{"compound": "Sc2BC2", "space_group": "I4/mmm", "system": "under biaxial strain of +1.5% in the (001) plane, other dimensions fixed", "method": "DFT-PBEsol", "lowest zone-center optical phonon frequency (negative if imaginary) [cm⁻¹]": 206.1}
{"compound": "C20H16Br4InS8Se8", "space_group": "P-1", "system": "at 2 GPa", "method": "r2SCAN+D3(BJ)", "longest In–X distance (X = first-shell neighbor) [angstrom]": 2.516, "ΔV/V [%]": -10.96}
{"compound": "CsBrF2", "space_group": "P63/mmc", "method": "hybrid DFT (HSE06)", "calculated smallest valence-to-conduction band gap at the same k-point [eV]": 4.912, "elastic constant C11 [GPa]": 16.84, "elastic constant C12 [GPa]": 9.47, "elastic constant C13 [GPa]": 10.88, "elastic constant C33 [GPa]": 18.33, "elastic constant C44 [GPa]": -0.16}
{"compound": "ZrPd3Si5", "space_group": "Imm2", "method": "DFT (r2SCAN)", "DOS near EF (about ±0.2 eV) [states/eV per atom]": 0.320}
{"compound": "Mg2Hg3Te5", "space_group": "I-4m2", "method": "TASK", "harmonic average of the effective mass of holes over crystal directions [m_e]": 0.251}
{"compound": "YZnSn2", "space_group": "P4/nmm", "system": "uniaxial [100] strain of +3.6%", "method": "vdW-DF2", "DOS near EF (about ±0.2 eV) [states/eV per atom]": 0.424}
{"compound": "hexagonal Laves phase Mn2Co3Ge", "space_group": "P63/mmc", "method": "PET-OMat-S (machine-learned potential)", "E_form [eV/atom]": -0.06}
{"compound": "Rb2MgCdF6", "space_group": "Fm-3m", "method": "DFT (r2SCAN)", "electron effective mass m* [m_e]": 0.55}
{"compound": "Ga2Al3InN6", "space_group": "P1", "method": "DFT (r2SCAN)", "onset of the high-absorption region (α ≥ 10/μm) [eV]": 4.096, "optical reflectivity at a wavelength of 589 nm [%]": 15.90, "optical constant n at 589 nm": 2.326, "imaginary refractive index (589 nm)": 0.000, "optical constant n at 193 nm": 2.944, "imaginary refractive index (193 nm)": 0.937}
{"compound": "Ag2MnGaSe4", "space_group": "Aem2", "method": "SevenNet-0 (machine-learned potential)", "E_form [eV/atom]": -0.35}
{"compound": "CrB-type scandium monosilicide", "system": "under biaxial strain of +1% in the (100) plane", "method": "DFT (r2SCAN)", "DOS near EF (about ±0.2 eV) [states/eV per atom]": 0.500, "mean Fermi speed [10⁵ m/s]": 4.515, "energy difference ΔE with respect to the unstrained lattice [meV atom⁻¹]": 2.543, "direction-averaged in-plane stress σip (positive for tension) [GPa]": 2.172}
{"compound": "Ba2Ca2SbBiSe", "space_group": "I4mm", "method": "MS1", "remark": "doubtful: it includes the strain energy of another functional's geometry", "E_form [eV/atom]": -1.31}
{"compound": "NiAg2Cu2Ir2", "space_group": "P1", "system": "Cm ordering, 82% unlike pairs", "method": "DFT (r2SCAN)", "a-axis length [angstrom]": 3.923, "cell length b [angstrom]": 4.579, "c lattice constant [angstrom]": 6.076, "theoretical density [g/cm^3]": 13.54, "average distance from each atom to its closest neighbor [angstrom]": 2.593}
{"compound": "Sn3In6Te11Se", "space_group": "Cm", "method": "r2SCAN+rVV10", "⟨dNN⟩ (In site, 6-fold coordination) [angstrom]": 3.018}
{"compound": "Mo2CrNiN", "space_group": "P4/mmm", "system": "in the Mo2CrPtN lattice", "method": "PBEsol+DMFT", "highest long-lived on-site d-electron moment in the paramagnetic (PM) phase [μB]": 0.948, "largest instantaneous d-electron local moment [μB]": 2.263, "QP mass enhancement": 1.625}
{"compound": "KAlHf2O6", "space_group": "Amm2", "method": "DFT-PBEsol", "calculated smallest valence-to-conduction band gap at the same k-point [eV]": 2.915}
{"compound": "carbon dioxide", "space_group": "P42/mnm", "method": "HSE06+D3", "lowest zone-center optical phonon frequency (negative if imaginary) [cm⁻¹]": 88.47}
{"compound": "C6H14Cl4CoSb2", "space_group": "P21/c", "method": "r2SCAN+D3(BJ)", "E_form [eV/atom]": -0.21}
{"compound": "phosphorus", "space_group": "P42/mnm", "method": "r2SCAN+rVV10", "energy per atom referenced to the Pa-3 structure [meV atom⁻¹]": -341.8}
{"compound": "Ti3Mo3CN2", "space_group": "P31m", "method": "DFT-PBEsol", "atomic volume [Å^3/atom]": 12.1}
{"compound": "1T-NbS2", "space_group": "P-3m1", "system": "at 1 GPa", "method": "GFN1-xTB (tight binding)", "atomic volume [Å^3/atom]": 15.1}
{"compound": "Ge5Si4C", "space_group": "Imm2", "system": "-1.5% biaxial strain in the (001) plane", "method": "DFT (r2SCAN)", "atomic volume [Å^3/atom]": 18.8}
{"compound": "zinc blende beryllium sulfide", "method": "WC", "harmonic average of the effective mass of holes over crystal directions [m_e]": 0.456}
{"compound": "BaSr2PdO5", "space_group": "Immm", "method": "PET-MAD-S 1.6 (machine-learned potential)", "Hill shear modulus [GPa]": 51.64, "E_Hill [GPa]": 133.1, "Poisson's ratio (Hill)": 0.289, "isotropic aggregate VP [km/s]": 5.381, "vt (polycrystal) [km/s]": 2.932, "Debye temperature derived from elastic moduli [K]": 392.0}